DFT results

sublimation reaction 2 BeCl2(s) → Be2Cl4(g), framework structure, space group I41/acd, 16 formula units per primitive cell by PBE0-D4//rev-vdW-DF2 (remark: the same calculation in rev-vdW-DF2 missed its lab check on differences between like compounds) => energy of sublimation in the static-lattice approximation 171.0 kJ mol⁻¹, subl. enthalpy (298 K) 167.1 kJ mol⁻¹
zinc-blende SiC (3C, F-43m) with 6.25% Zn substitution on the Si sublattice (3.0×10²¹ dopants/cm³), periodic array of neutral dopants, at the undoped r2SCAN lattice, no spin-orbit coupling by HSE06 on r²SCAN geometries (remark: not checked against measurements; its carriers are neither clearly free nor bound; the valence band edge is ill-defined) => calculated E − E_VBM of the second-lowest minority-spin impurity band in the gap, band average 0.78 eV, calculated E_min − E_VBM of the second-lowest minority-spin in-gap impurity band 0.53 eV, calculated top of the second-lowest minority-spin impurity band in the gap above the valence band edge 1.08 eV, occupation of the second minority-spin in-gap impurity band counted up from the lowest 10 %, Zn weight of the second-lowest minority-spin in-gap impurity band 17 %, proportion of the second-lowest in-gap impurity band localised on the neighbours of Zn (minority spin) 42 %
amorphous indium-zinc oxide (5:1 In:Zn), O atom (bonded to 3 In; 2.43 Å from the defect) at interstitial H (charge +1; as a hydroxyl; nearest metals Zn at 2.4 Å, In at 2.7 Å, In at 2.8 Å, In at 3.0 Å and In at 3.5 Å) by HSE06 on r²SCAN geometries (remark: such values missed their lab check; a learned potential made the glass) => ¹⁷O QCC (C_Q) 2.51 MHz
amorphous indium-gallium oxide (2:1 In:Ga), In atom (bonded to 5 O; to 6 O without the defect; 2.24 Å from the defect) at an O vacancy (charge +2; the missing O was bonded to 2 In and 1 Ga; nearest metals In at 2.2 Å, In at 2.2 Å, Ga at 2.9 Å, In at 3.1 Å and Ga at 3.2 Å) by LAK on r²SCAN geometries (remark: such values missed their lab check, which had only other elements; a learned potential made the glass) => ¹¹⁵In quadrupolar coupling constant C_Q -192 MHz
amorphous gallium-zinc oxide (2:1 Ga:Zn), Zn atom (neighbours O at 1.96, 2.01, 2.11, 2.15 and 2.30 Å; nearest metal Ga at 2.86 Å; 4.2 Å from the defect) at an O vacancy holding one H (charge 0; as H on metal; the missing O was bonded to 2 Ga and 1 Zn; nearest metals Ga at 1.8 Å, Ga at 1.9 Å, Zn at 3.3 Å, Ga at 3.3 Å and Ga at 3.3 Å) by LAK on r²SCAN geometries (remark: a learned potential made the glass; the structure isn't a minimum in HSE06; it may ionize in a larger cell; this form is never the stable one in HSE06) => l = 0 component of the spin population in the atom's PAW augmentation sphere 0.003 electrons, α minus β p-electron population in the atom's PAW sphere 0.001 electrons, spin-up minus spin-down d occupation in the atom's PAW sphere 0.000 electrons
amorphous In-Ga oxide (In:Ga = 1:2), Ga atom (neighbours O at 1.86, 1.93, 2.05 and 2.11 Å; H at 1.56 Å; nearest metal Ga at 3.02 Å; 1.56 Å from the defect) at an O vacancy holding one H (charge -1; as H on metal; the missing O was bonded to 1 In and 2 Ga; nearest metals Ga at 1.6 Å, In at 1.7 Å, Ga at 2.1 Å, Ga at 3.2 Å and Ga at 3.8 Å) by r2SCAN (remark: such values missed their lab check; a learned potential made the glass; metals trap two of the electrons, and in HSE06 such forms are almost never as stable as charge +1) => ⁷¹Ga quadrupolar coupling constant C_Q -33.1 MHz, asymmetry η_Q of the quadrupole coupling tensor 0.14
reaction Rh(acac)(cod)* → Rh(cyclo[CCH2CH2CHCHCH2CH2CH])(acac)* + H* on Rh(211), acac: acetylacetonate, cod: 1,5-cyclooctadiene by harmonic transition-state theory on r²SCAN+rVV10//rev-vdW-DF2 (remark: the same calculation in rev-vdW-DF2 missed its lab check on barriers; the slab's lower magnetic state isn't used) => log10(k_f/s⁻¹) at 200 °C 11.1, log10(k_f/s⁻¹) at 300 °C 11.5, log10(k_f/s⁻¹) at 400 °C 11.8
rutile GeO2 (P42/mnm) with Sb on 4.17% of the Ge sites (1.5×10²¹ cm⁻³), periodic array of neutral dopants, at the undoped r2SCAN lattice by r2SCAN (remark: not checked against measurements) => mean linear eigenstrain of the cell 0.688 %, eigenstrain along the c axis 0.838 %, basal-plane strain upon cell relaxation 0.613 %, ratio of linear lattice strain to dopant concentration, ε/N 4.61 Å³, calculated bandgap variation arising from impurity-induced lattice strain alone -0.294 eV
ordered Hf0.5Zr0.5O2 (space group Pc), complex formed by a W substitutional on Hf and an Y substitutional on Hf, polar orthorhombic phase, Hf and Zr in alternate (001) planes, charge -1, spin 1, about C1 symmetry, nucleus: Zr with 7 O at 2.05 to 2.24 Å, 3.43 Å from the atom with the most spin by HSE06 (remark: hardly checked against measurements for such a metal; the isotropic part is numerically unsure by about 3 MHz; the isotropic part lacks core polarization) => smallest-magnitude principal value of the ⁹¹Zr hyperfine tensor -7.24 MHz, intermediate-magnitude principal value of the ⁹¹Zr hyperfine tensor -7.90 MHz, ⁹¹Zr principal hyperfine coupling constant of largest magnitude -8.80 MHz
defect complex V_O + 2 H near the heterointerface of an amorphous HfO2 film on amorphous SiO2, 2.7 Å into the amorphous HfO2 from interface 1 by TASK (remark: one site in one model; a metastable level in HSE06; the glass itself may hold the carrier; the same calculation in HSE06 missed its lab check) => (+2/+1) charge transition level above the VBM of amorphous HfO2 4.33 eV, (0/-1) charge transition level above the VBM of amorphous HfO2 4.63 eV
fluorine-passivated Si0.5Ge0.5(100)-2×1 surface with a single F bonded to every dimer atom, etch step (*GeF)(*Si)2SiF + HF(g) → (*Si)2SiF2 + *GeHF (HF breaking the Si-Ge dimer bond), at the Si that starts bonded to F at 1.60, Si at 2.35, Si at 2.36 and Ge at 2.47 Å, whose 2.47 Å bond breaks, 1.22 nm² cell by rev-vdW-DF2//r²SCAN+rVV10 (remark: r2SCAN+rVV10 missed its lab check on barriers; one random arrangement of the alloy) => forward barrier from the adsorbed state 1.30 eV
short-circuited MIM structure (insulator: wurtzite AlN(0001), electrodes: NiAl(110)), 8 cation planes thick, CsCl-type NiAl strained to fit the film, abrupt single-domain model, polarized from bottom to top, with one N moved from the film's outermost layer into the electrode at the top interface, one per 42 Å², neutral cell, planes counted from the interface that the polarization points away from by r²SCAN+rVV10 (remark: not checked against measurements; the electrode is strained by up to 6.0%) => Fermi-level density of states of cation layer 7 0.011 per eV per cation, Fermi-level density of states of cation layer 8 0.017 per eV per cation
4H polytype SiC(11-20), adsorbed O coverage 14.9 nm⁻² on the initially clean surface, 1.07 nm² cell by r²SCAN+rVV10 (remark: a lower structure may exist; a rebuilt layer, which a real surface needn't reach; this method missed its lab check on level shifts) => highest occupied energy level in the top half of the slab with respect to vacuum -5.78 eV, vacuum-referenced CBM projected on the upper half of the slab -3.94 eV
zinc-blende GaP (space group F-43m), Os on Ga's site, net spin 1 μB at charge 0 and 2 μB at charge -1 by DD-r²SCAN + one-dimensional multiphonon theory with HSE06 coupling (remark: the spin is unsure; from an extrapolated curve; other routes probably dominate; such values missed their lab check badly, and real capture can be far faster) => electron capture cross-section σ_n at 300 K via direct multiphonon emission, defect charge q = 0 before capture 1.8e-22 cm²
amorphous In-Ga-Zn oxide (In:Ga:Zn = 3:1:1), O atom (bonded to 3 In and 1 Zn; 3.52 Å from the defect) at interstitial H (charge -1; as a hydroxyl; nearest metals Zn at 2.4 Å, In at 2.6 Å, Ga at 2.6 Å, In at 2.7 Å and In at 2.9 Å) by LAK on r²SCAN geometries (remark: such values missed their lab check; a learned potential made the glass; metals trap two of the electrons, and in HSE06 such forms are almost never as stable as charge +1; includes a lasting rearrangement of the glass) => ¹⁷O QCC (C_Q) 1.28 MHz
reaction [Cr(C6H4O2)(H2O)4]⁺ + C6H4O2²⁻ ⇌ [Cr(C6H4O2)2(H2O)2]⁻ + 2 H2O in aqueous solution, ligand, in any protonation state: catecholate by PBE0-D3(BJ)/SMD//B3LYP-D4 with 12 explicit outer waters (remark: the same calculation in ωB97M-V/SMD missed its lab check; the method's mean absolute error on like measurements is 3.3 log units) => log K for binding at 25 °C 17.7
F⁻-assisted H2O2 oxidation of the Si–H bond in Si(SiH3)(OH)2-H in water (Si cluster model), 3 further explicit waters, etchant at 1 mol/L, its parts already together, an alternative to the lowest path found, multistep oxidation by ωB97M-V/C-PCM//B3LYP-D4 (remark: this method missed its lab check; probably too high, as this functional overestimates saddles with a long O-O bond) => effective activation Gibbs energy at 25 °C (maximum rise above the lowest preceding minimum, reactants included) 105.9 kJ mol⁻¹
monolayer boron phosphide on a polar monolayer of α-In2Se3-type Ga2Se3, 2×2 on √3×√3 cells, rotated by 30°, the polar layer strained to fit, the polar layer's dipole away from boron phosphide, which lies on its sixfold side by rev-vdW-DF2 with spin-orbit coupling (remark: not checked against measurements) => VBM relative to the vacuum level above, at K of the folded supercell Brillouin zone -5.361 eV, fraction of the VBM probability density in layer 1 from the bottom 8 %, fraction of the VBM probability density in layer 2 from the bottom 92 %, conduction band minimum relative to the vacuum above (at 0.11 of the way from M to K in the supercell's folded zone) -4.731 eV, layer 1 contribution to the CBM (layers counted from the bottom) 98 %, layer 2 contribution to the CBM (layers counted from the bottom) 2 %
CeO2 (space group Fm-3m), (311) surface, fluorite-type structure, 16.4 Å slab, relaxed in the 1×1 cell, cut between atomic planes 0.82 Å apart, with O outermost on both sides, for the O atom 1.48 Å below the outermost atom by r2SCAN (remark: the clean faces are a reconstruction, which may need heat to form) => vertical shift from the bulk lattice site (positive towards the vacuum) -0.02 angstrom, lateral atomic relaxation from the bulk-truncated position 0.08 angstrom, QTAIM atomic charge -1.19 e, minimum O-Ce distance 2.218 angstrom
monoclinic zirconium oxide (space group P21/c), Sc substitutional on Zr, charge 0, spin 1/2, about C1 symmetry, nucleus: O with 3 Zr at 2.04 to 2.18 Å, 2.82 Å from the atom with the most spin by DD-PBE0 on HSE06 geometries (remark: a lower, rearranged state exists) => ¹⁷O isotropic hyperfine coupling constant -6.48 MHz, anisotropic part b of the ¹⁷O hyperfine interaction (A∥ = a_iso + 2b) -8.05 MHz, electric quadrupole interaction constant eQV_zz/h of O-17 -1.15 MHz, Voronoi atomic spin population ρ 0.046 electrons
wurtzite AlN (space group P63mc), K on Al's site, charge -1, spin 1/2, about Cs symmetry, nucleus: N with 4 Al at 1.86 to 1.90 Å, 2.73 Å from the atom with the most spin, mean of 2 alike by PBEsol on HSE06 geometries => ¹⁴N Fermi contact hyperfine constant 2.81 MHz, ¹⁴N anisotropic hyperfine constant b (A∥ = a + 2b) 2.86 MHz, ¹⁴N quadrupole coupling constant e²qQ/h -0.21 MHz, Voronoi atomic spin population ρ 0.051 electrons
single Si_N substitution 2.1 Å below the (100) surface of TiN by BEEF-vdW on rescaled rev-vdW-DF2 geometries (remark: the same calculation in rev-vdW-DF2 missed its lab check on pure metals) => Si-for-N substitution energy vs. solid Si (Si source) and NH3(g) less 3/2 H2 (N sink) 5.35 eV
an adlayer of MeCp on Si-terminated HfSi(210) (axes b < c < a), 2.14 nm² cell by rev-vdW-DF2 => electron work function at a surface coverage of 0.5 nm⁻² 4.19 eV, average net Bader charge on each adsorbate at 0.5 nm^-2 -0.52 e, electron work function at a surface coverage of 0.9 nm⁻² 4.03 eV, average net Bader charge on each adsorbate at 0.9 nm^-2 -0.53 e, electron work function at a surface coverage of 1.4 nm⁻² 3.93 eV, average net Bader charge on each adsorbate at 1.4 nm^-2 -0.55 e
clean Pt(111) surface, C atom (in C2H5Ga; bonded to 3 H and C) of reacted GaEt3 (split into C2H5Ga (on Pt) and 2 × C2H5 (on Pt)), coverage 0.94 per nm² by PBEsol ΔSCF on r²SCAN+rVV10 geometries (remark: not checked against measurements; other products may be lower; a charge-transfer final state, so the main line may lie higher) => ΔBE (C 1s, adsorbate-free surface WF added) vs. C bonded to 3 H and C in TEGa gas -0.04 eV